Within r2SCAN, SrLu$_{2}$O$_{4}$ in #227 is found to have a single-axis rms displacement u$_{rms}$ (Sr, 298 K) of 0.079 angstrom, a single-axis rms displacement u$_{rms}$ (Lu, 298 K) of 0.070 angstrom and a single-axis rms displacement u$_{rms}$ (O, 298 K) of 0.081 angstrom.

RbLa$_{9}$Ir$_{4}$O$_{24}$ in #87 was studied in r2SCAN, where its single-axis rms displacement u$_{rms}$ (Rb, 298 K) equals 0.148 angstrom, its single-axis rms displacement u$_{rms}$ (La, 298 K) equals 0.082 angstrom, its single-axis rms displacement u$_{rms}$ (Ir, 298 K) equals 0.064 angstrom and its single-axis rms displacement u$_{rms}$ (O, 298 K) equals 0.098 angstrom.

Within r2SCAN, Ba(ClO$_{3}$)$_{2}$·H$_{2}$O in #15 is found to have a single-axis rms displacement u$_{rms}$ (Ba, 298 K) of 0.113 angstrom, a single-axis rms displacement u$_{rms}$ (H, 298 K) of 0.218 angstrom, a single-axis rms displacement u$_{rms}$ (Cl, 298 K) of 0.118 angstrom and a single-axis rms displacement u$_{rms}$ (O, 298 K) of 0.159 angstrom.

hexagonal FeInO3 in P63/mmc was studied in r2SCAN+U, where its single-axis rms displacement u$_{rms}$ (Fe, 298 K) equals 0.064 angstrom, its single-axis rms displacement u$_{rms}$ (In, 298 K) equals 0.067 angstrom and its single-axis rms displacement u$_{rms}$ (O, 298 K) equals 0.074 angstrom.

Within r2SCAN+U, Ca2 Mn1 O6 W1 in #146 is found to have a single-axis rms displacement u$_{rms}$ (Ca, 298 K) of 0.089 angstrom, a single-axis rms displacement u$_{rms}$ (Mn, 298 K) of 0.077 angstrom, a single-axis rms displacement u$_{rms}$ (W, 298 K) of 0.062 angstrom and a single-axis rms displacement u$_{rms}$ (O, 298 K) of 0.089 angstrom.

NaLi$_{2}$AcBi$_{2}$ in #164 was studied in r2SCAN+rVV10, where its single-axis rms displacement u$_{rms}$ (Na, 298 K) equals 0.137 angstrom, its single-axis rms displacement u$_{rms}$ (Li, 298 K) equals 0.143 angstrom, its single-axis rms displacement u$_{rms}$ (Ac, 298 K) equals 0.095 angstrom and its single-axis rms displacement u$_{rms}$ (Bi, 298 K) equals 0.096 angstrom.

Within r2SCAN, Ba2DySbO6 in Fm-3m is found to have a single-axis rms displacement u$_{rms}$ (Ba, 298 K) of 0.084 angstrom, a single-axis rms displacement u$_{rms}$ (Dy, 298 K) of 0.057 angstrom, a single-axis rms displacement u$_{rms}$ (Sb, 298 K) of 0.050 angstrom and a single-axis rms displacement u$_{rms}$ (O, 298 K) of 0.102 angstrom.

Within r2SCAN+rVV10, In$_{2}$TeSe$_{2}$ in #109 is found to have a single-axis rms displacement u$_{rms}$ (In, 298 K) of 0.151 angstrom, a single-axis rms displacement u$_{rms}$ (Te, 298 K) of 0.195 angstrom and a single-axis rms displacement u$_{rms}$ (Se, 298 K) of 0.147 angstrom.

Within r2SCAN, ZnGaAlSe$_{4}$ in #82 is found to have a single-axis rms displacement u$_{rms}$ (Zn, 298 K) of 0.112 angstrom, a single-axis rms displacement u$_{rms}$ (Ga, 298 K) of 0.098 angstrom, a single-axis rms displacement u$_{rms}$ (Al, 298 K) of 0.099 angstrom and a single-axis rms displacement u$_{rms}$ (Se, 298 K) of 0.098 angstrom.

CaCuMg$_{30}$O$_{32}$ in #123 was studied in r2SCAN, where its single-axis rms displacement u$_{rms}$ (Ca, 298 K) equals 0.057 angstrom, its single-axis rms displacement u$_{rms}$ (Cu, 298 K) equals 0.064 angstrom, its single-axis rms displacement u$_{rms}$ (Mg, 298 K) equals 0.064 angstrom and its single-axis rms displacement u$_{rms}$ (O, 298 K) equals 0.064 angstrom.

Within r2SCAN+rVV10, Al1 La3 Mn1 Se7 in #173 is found to have a single-axis rms displacement u$_{rms}$ (La, 298 K) of 0.099 angstrom, a single-axis rms displacement u$_{rms}$ (Mn, 298 K) of 0.108 angstrom, a single-axis rms displacement u$_{rms}$ (Al, 298 K) of 0.098 angstrom and a single-axis rms displacement u$_{rms}$ (Se, 298 K) of 0.097 angstrom.

MnPd$_{3}$O$_{8}$ in #166 was studied in r2SCAN, where its single-axis rms displacement u$_{rms}$ (Mn, 298 K) equals 0.065 angstrom, its single-axis rms displacement u$_{rms}$ (Pd, 298 K) equals 0.061 angstrom and its single-axis rms displacement u$_{rms}$ (O, 298 K) equals 0.075 angstrom.

Within r2SCAN+rVV10, MnN$_{4}$H$_{8}$Cl$_{2}$ in #12 is found to have a single-axis rms displacement u$_{rms}$ (Mn, 298 K) of 0.131 angstrom, a single-axis rms displacement u$_{rms}$ (N, 298 K) of 0.136 angstrom, a single-axis rms displacement u$_{rms}$ (H, 298 K) of 0.209 angstrom and a single-axis rms displacement u$_{rms}$ (Cl, 298 K) of 0.138 angstrom.

Within r2SCAN+rVV10, TlGaTe$_{2}$ in #140 is found to have a single-axis rms displacement u$_{rms}$ (Tl, 298 K) of 0.203 angstrom, a single-axis rms displacement u$_{rms}$ (Ga, 298 K) of 0.129 angstrom and a single-axis rms displacement u$_{rms}$ (Te, 298 K) of 0.125 angstrom.

Within r2SCAN, Sr$_{2}$In$_{2}$O$_{5}$ in #12 is found to have a single-axis rms displacement u$_{rms}$ (Sr, 298 K) of 0.079 angstrom, a single-axis rms displacement u$_{rms}$ (In, 298 K) of 0.069 angstrom and a single-axis rms displacement u$_{rms}$ (O, 298 K) of 0.086 angstrom.

Within r2SCAN, CaTi$_{4}$(AsO$_{4}$)$_{6}$ in #148 is found to have a single-axis rms displacement u$_{rms}$ (Ca, 298 K) of 0.130 angstrom, a single-axis rms displacement u$_{rms}$ (Ti, 298 K) of 0.075 angstrom, a single-axis rms displacement u$_{rms}$ (As, 298 K) of 0.075 angstrom and a single-axis rms displacement u$_{rms}$ (O, 298 K) of 0.112 angstrom.